DFT results

According to GGA-PBEsol, KAgGe₂H₆ (Pm, monoclinic) has a K_0 of 9 GPa.